Calculated properties

compound; system; theory; remark; peak total electron-impact ionization cross section [Å²]; electron energy at the peak of the ionization cross section [eV]
gaseous PtMe3; name: trimethylplatinum; binary-encounter-Bethe (BEB) theory on Hartree-Fock orbitals with an ωB97M-V threshold; "not checked against measurements; Hartree-Fock's electronic state may differ from DFT's"; 15.2; 74
gaseous WO2(OH)2; name: dihydroxodioxotungsten; binary-encounter-Bethe (BEB) theory on Hartree-Fock orbitals with an ωB97M-V threshold; "not checked against measurements; Hartree-Fock's electronic state may differ from DFT's"; 9.47; 100
gaseous GeH(NH2); name: amidohydridogermanium; binary-encounter-Bethe (BEB) theory on Hartree-Fock orbitals with an ωB97M-V threshold; not checked against measurements; 6.77; 62
gaseous Mn(CO)5; name: pentacarbonylmanganese; binary-encounter-Bethe (BEB) theory on Hartree-Fock orbitals with an ωB97M-V threshold; "not checked against measurements; its ionization threshold is unsure; Hartree-Fock's electronic state may differ from DFT's"; 15.1; 102
gaseous TaCl5(C2H4); name: pentachloro(ethylene)tantalum; binary-encounter-Bethe (BEB) theory on Hartree-Fock orbitals with an ωB97M-V threshold; "not checked against measurements; Hartree-Fock's electronic state may differ from DFT's"; 23.2; 74
gaseous TaF2(NH2); name: amidodifluorotantalum; binary-encounter-Bethe (BEB) theory on Hartree-Fock orbitals with an ωB97M-V threshold; "not checked against measurements; Hartree-Fock's electronic state may differ from DFT's"; 8.91; 86
gaseous Co(O2CH)2; name: bis(formato)cobalt; binary-encounter-Bethe (BEB) theory on Hartree-Fock orbitals with an ωB97M-V threshold; "not checked against measurements; Hartree-Fock's electronic state may differ from DFT's"; 11.0; 106
gaseous ReH3; name: rhenium trihydride; binary-encounter-Bethe (BEB) theory on Hartree-Fock orbitals with an ωB97M-V threshold; "not checked against measurements; Hartree-Fock's electronic state may differ from DFT's; a ground state's spin is unsure"; 6.68; 66
gaseous WH2Cl2; name: dichlorodihydridotungsten; binary-encounter-Bethe (BEB) theory on Hartree-Fock orbitals with an ωB97M-V threshold; "not checked against measurements; Hartree-Fock's electronic state may differ from DFT's"; 11.4; 71
gaseous GaCl2(OSiH3); name: dichloro(siloxo)gallium; binary-encounter-Bethe (BEB) theory on Hartree-Fock orbitals with an ωB97M-V threshold; not checked against measurements; 13.6; 75
gaseous SiCl(OMe); name: chloro(methoxo)silicon; binary-encounter-Bethe (BEB) theory on Hartree-Fock orbitals with an ωB97M-V threshold; not checked against measurements; 10.2; 73
gaseous ZnMe2(SMe2); name: (dimethyl sulfide)dimethylzinc; binary-encounter-Bethe (BEB) theory on Hartree-Fock orbitals with an ωB97M-V threshold; not checked against measurements; 18.5; 73